Calculated properties

crystal	space group	case	functional	remark	result
Lu₂RhAl₄Si₂	I4/mmm	(114)-oriented surface	r²SCAN	-	surface formation energy 1.41 J/m2
Cu33Ag7	P1	-	r²SCAN	-	formation energy 0.07 eV/atom
ZrTiN2	R-3m	dilute Co solute	GGA-PBEsol	-	enthalpy of dissolution per Co atom 1.22 eV; dissolution energy of cobalt at saturation 1.22 eV; volume change per Co solute atom -4.5 Å^3
NiAgSn2	P-3m1	-	r²SCAN	-	bulk elastic modulus 89 GPa
Ba2GeAs2	P21/c	-	G0W0@r²SCAN	-	calculated G0W0 band gap 1.08 eV
Sr₉Sn₃N₂	P-3m1	-	r²SCAN+rVV10	-	calculated energy band gap 0.00 eV
Ga4SbAs3	P-43m	interstitial P	r²SCAN+rVV10, against HSE06's band edges	-	depth of the donor charge transition level from the CBM 0.64 eV; acceptor transition level relative to the valence band maximum 0.47 eV; energy separation between the deepest defect level and the nearest band edge 0.35 eV
CaNi₆Si₄	P-6m2	(10-10)-oriented surface, without spin polarization	r²SCAN	-	surface formation energy 1.77 J/m2
Sc₃Sn	P6₃/mmc	-	r²SCAN	-	lowest formation energy of an AB + BA antisite defect pair 2.12 eV
Ca₂Rh₃Zn	R-3m	-	r²SCAN	-	V/N 17.6 A^3/atom
BeZnGe2As4	I-42m	interstitial Al	the study of a defect (r²SCAN, against HSE06's band edges)	-	mid-gap defect formation energy in the most favourable chemical-potential limit 3.17 eV; ΔEf of the interstitial (EF at mid-gap, μ of the pure element) 2.33 eV
GdZrNi₂As₂	P6₃/mmc	-	r²SCAN	the magnetic order is undecided	highest magnetic moment on any atom 7.04 Bohr magnetons; μ_0M_s 0.00 T; spin polarization ratio at the Fermi energy (absolute value) 0.00 %; energy by which FM order is favored over the best competing order -2 meV per magnetic atom